Computed values

* rhombohedral Cu7Li3P4 (R3m): DFT-r2SCAN elastic shear modulus 30 GPa, Young modulus 82 GPa
* tetragonal BeCu2Se4Sn (I-4): r2SCAN+rVV10 elastic shear modulus 31 GPa, Young modulus 81 GPa
* L10 AuCu (P4/mmm): DFT-r2SCAN elastic shear modulus 31 GPa, Young modulus 86 GPa [observed: AuCu (fcc, Fm-3m): Young's modulus = 102.97 GPa (polycrystal)]
* monoclinic Fe5Ga2Si (C2/m): DFT-r2SCAN elastic shear modulus 47 GPa, Young modulus 129 GPa
* L12 In3Sc: DFT (LDA) elastic shear modulus 29 GPa, Young modulus 76 GPa
* monoclinic AlGa2Te3 (C2/m): r2SCAN+rVV10 elastic shear modulus 14 GPa, Young modulus 34 GPa
* Li3BiSiO5 (Pna21): DFT-r2SCAN elastic shear modulus 28 GPa, Young modulus 74 GPa
* monoclinic Bi2CuFeO6 (P21/c): r2SCAN+U elastic shear modulus 71 GPa, Young modulus 188 GPa
* high-temperature V3O5 (C2/c): DFT-r2SCAN elastic shear modulus 85 GPa, Young modulus 226 GPa
* tetragonal Cu4Ge (I4/m): DFT-r2SCAN elastic shear modulus 48 GPa, Young modulus 130 GPa
* cubic PbSn3Te4 (Pm-3m): r2SCAN+rVV10 elastic shear modulus 29 GPa, Young modulus 72 GPa
* rhombohedral Al4C6HfZr2 (R-3m): DFT-r2SCAN elastic shear modulus 146 GPa, Young modulus 353 GPa
* HfZr4N4 (I4/m): DFT-r2SCAN elastic shear modulus 123 GPa, Young modulus 312 GPa
* Pd8Te (I4/mmm): DFT-r2SCAN elastic shear modulus 30 GPa, Young modulus 84 GPa
* Mg2Ir5AlB2 (P4/mbm): DFT-r2SCAN elastic shear modulus 125 GPa, Young modulus 318 GPa
* TbPd5In2 (I4/mmm): DFT-r2SCAN elastic shear modulus 51 GPa, Young modulus 137 GPa